Computed values

[DFT (r2SCAN)] TcPt₃O₆ (Cmmm, No. 65), (010)-plane biaxial strain: +3%: volume per atom = 12 Å³ per atom
[DFT (PBEsol)] Ti3Co2Si3 (Cmcm), +2.4% uniaxial strain along [010]: volume per atom = 13 Å³ per atom
[MACE-MPA-0 (machine-learned potential)] Co₆Ga₅Al (Cmmm, No. 65): lowest optical-branch frequency at the BZ center (negative for an imaginary mode) = 112.7 cm-1
[MACE-MPA-0 (machine-learned potential)] K₇CuO₄ (Imm2, No. 44) (remark: doubtful: it relaxed to a cell whose proportions differ from the given one's by over 8%): lowest optical-branch frequency at the BZ center (negative for an imaginary mode) = 17.61 cm-1
[DFT (LDA)] C₁₀H₄N₂S₂ (P-1, No. 2), pressure: 4 GPa: computed Eg (direct) = 1.782 eV
[DFT (PBEsol)] ZnMoCl₆ (R-3, No. 148): computed energy gap = 0.0 eV
[DFT (PBEsol)] Ga₂Al₂NP₃ (Cm, No. 8), (100) in-plane biaxial strain of +2%, no out-of-plane cell relaxation (remark: doubtful): conduction-band effective mass = 0.17 m0
[optB88-vdW] Pt₅Cu (P-6m2, No. 187): computed energy gap = 0.0 eV
[HSE06+D3] TiSn₃SSe₇ (P3m1, No. 156): volume per atom = 25 Å³ per atom
[hybrid DFT (HSE06)] Ti₃V₂N₄ (C2/m, No. 12), pressure: 4 GPa: volume per atom = 10 Å³ per atom
[DFT (r2SCAN)] SiGe₅O₁₂ (Cm, No. 8), pressure: 1.5 GPa: length of lattice vector a = 12.04 Å, unit-cell parameter b = 9.355 Å, lattice constant c = 4.765 Å, ρ_calc = 3.923 g/cc, nearest-neighbor distance averaged over all atoms = 1.696 Å, minimum distance from O to its nearest neighbors = 1.603 Å
[BEEF-vdW] Re₈Ge (I4/mmm, No. 139): formation enthalpy = 0.1 eV/atom
[DFT (r2SCAN)] Ga₂Al₂N₃P (Cm, No. 8): length of lattice vector a = 12.29 Å, unit-cell parameter b = 3.319 Å, lattice constant c = 5.736 Å, ρ_calc = 4.259 g/cc, nearest-neighbor distance averaged over all atoms = 1.980 Å, β angle of the conventional unit cell = 117.4 deg
[DFT (PBEsol)] ordered Ba₀.₅Sr₀.₅FeO₃ (P4/mmm, No. 123), UUD spin structure (remark: doubtful): magnetization M = 0.2 μ_B/atom
[DFT (r2SCAN)] rhodium monogermanide (F-43m, No. 216): electronic density of states near the Fermi level (within about 0.2 eV) = 0.371 states/eV per atom, mean Fermi speed = 8.835 10⁵ m/s, energy relative to the Pnma phase = 527.5 meV atom⁻¹
[DFT (PBEsol)] In₂PbZnCl₆ (R-3, No. 148), in the unit cell of In₂PbMnCl₆: conduction-band effective mass = 0.45 m0